Formula & Space group & Theory & Result \\
\hline
La2MnTiO6 & P21/c & r²SCAN+U & largest atomic moment 4.18 μB; magnetisation 0.00 T; lead of parallel spins over the best other order -3 meV per magnetic atom \\
Ba4SrFeRu2O12 & Fmm2 & r²SCAN+U & volume 14.6 Å³ per atom \\
BaSrPH & P2$_1$/c & DD-RSH-CAM with spin-orbit coupling & calculated band gap 2.30 eV \\
BaB$_3$N$_3$F$_2$ & P$\bar{1}$ & r²SCAN+rVV10 & volume 12.5 Å³ per atom \\